DFT results

gas-phase protolysis AlH(CH3CH(CH3)O)(CH3) + H2 → AlH2(CH3CH(CH3)O) + CH4 / ωB97M-V//ωB97X-D3(BJ) / ΔH_rxn at 298 K: -9.9 kJ mol⁻¹ / free enthalpy of reaction ΔrG at 100 °C and 1 bar: -16.0 kJ mol⁻¹ / free enthalpy of reaction ΔrG at 200 °C and 1 bar: -17.9 kJ mol⁻¹ / free enthalpy of reaction ΔrG at 300 °C and 1 bar: -19.5 kJ mol⁻¹ / free enthalpy of reaction ΔrG at 400 °C and 1 bar: -20.9 kJ mol⁻¹
gas-phase abstraction Rh(Me-amd)(CO)2 + CH3 → Rh(CH3NC(CH2)NCH3)(CO)2 + CH4, Me-amd: N,N'-dimethylacetamidinate / ωB97M-V//ωB97X-D3(BJ) (remark: this method missed its lab check on transition metals' reaction enthalpies) / ΔH_rxn at 298 K: -34.3 kJ mol⁻¹ / free enthalpy of reaction ΔrG at 100 °C and 1 bar: -30.4 kJ mol⁻¹ / free enthalpy of reaction ΔrG at 200 °C and 1 bar: -29.7 kJ mol⁻¹ / free enthalpy of reaction ΔrG at 300 °C and 1 bar: -28.9 kJ mol⁻¹ / free enthalpy of reaction ΔrG at 400 °C and 1 bar: -28.2 kJ mol⁻¹
exchange reaction In(CH3)3(g) + SnCl4(g) → In(CH3)2Cl(g) + Sn(CH3)Cl3(g) / r²SCAN-D4//ωB97X-D3(BJ) (remark: not checked against measurements) / ΔH_rxn at 298 K: -98.6 kJ mol⁻¹
gas-phase ligand exchange Ni(tmeda)Cl2 + SiH2I2 → Ni(tmeda)ClI + SiH2ClI, tmeda: tetramethylethylenediamine / r²SCAN-D4//ωB97X-D3(BJ) (remark: not checked against measurements) / ΔH_rxn at 298 K: -29.2 kJ mol⁻¹
gas-phase reaction RuOF4 + CH3CH(CH3)OH → RuO(CH3CH(CH3)O)F3 + HF / ωB97M-V//ωB97X-D3(BJ) (remark: this method missed its lab check on transition metals' reaction enthalpies) / ΔH_rxn at 298 K: -52.9 kJ mol⁻¹ / free enthalpy of reaction ΔrG at 100 °C and 1 bar: -41.6 kJ mol⁻¹ / free enthalpy of reaction ΔrG at 200 °C and 1 bar: -38.3 kJ mol⁻¹ / free enthalpy of reaction ΔrG at 300 °C and 1 bar: -35.0 kJ mol⁻¹ / free enthalpy of reaction ΔrG at 400 °C and 1 bar: -31.8 kJ mol⁻¹
the gas-phase ligand exchange Pt(CH3)2(cod) + Al(C2H5)3 → Pt(C2H5)(CH3)(cod) + Al(C2H5)2(CH3), cod: 1,5-cyclooctadiene / PBE0-D3(BJ)//ωB97X-D3(BJ) (remark: not checked against measurements) / ΔH_rxn at 298 K: -8.2 kJ mol⁻¹
the gas-phase abstraction Sc(MeCp)3 + CH3 → Sc(cyclo[C(CH2)CHCHCHCH])(MeCp)2 + CH4 / r²SCAN-D4//ωB97X-D3(BJ) (remark: the same calculation in ωB97M-V missed its lab check on transition metals' reaction enthalpies) / ΔH_rxn at 298 K: -94.9 kJ mol⁻¹
gas-phase silylation NiCp(NO) + SiH4 → Ni(SiH3)(NO) + CpH / PBE0-D3(BJ)//ωB97X-D3(BJ) (remark: not checked against measurements; spin-contaminated) / ΔH_rxn at 298 K: 179.1 kJ mol⁻¹